DFT results

According to rev-vdW-DF2, one Pt atom replacing an Ti atom in the topmost plane of the C54-TiSi2(131) surface terminated by both Si and Ti (shortest axis a, longest axis c) has a height of Pt above the clean surface's top atoms of -0.43 Å, a displacement of Pt from the lattice site of 0.40 Å, a distance from Pt to the nearest Si of 2.48 Å, a distance from Pt to the nearest Ti of 2.83 Å, a Bader charge of Pt of -1.27 e and a largest displacement of a host atom of 0.17 Å.